First-principles data

r2SCAN, for one domain at 0 K gives gallium oxide (Ga2O3) in Cmc2_1, no. 36 a size of the longitudinal piezoelectric coefficient d along c of 2.3 pC/N.